rev-vdW-DF2 predicts that Ni(CH2CHCH2)Cp adsorbed on Ni/Si-terminated NiSi(111) precovered with 7.8 Ni per nm² (supercell area of 1.16 nm²) has a d(Ni_ads–Si_surf), shortest of 2.18 Å, a shortest adsorbate-surface Ni-Ni bond length of 2.42 Å, a d(C_ads–Ni_surf), shortest of 2.04 Å, a longest nickel-carbon bond length in the adsorbate of 2.25 Å and a max. C-C bond length (adsorbate) of 1.48 Å.
rev-vdW-DF2 predicts that atomic Ni adsorbed on Si-terminated NiSi2(111) precovered with 10.4 Si per nm² (1.15 nm² cell) has a d(Ni_ads–Si_surf), shortest of 2.32 Å.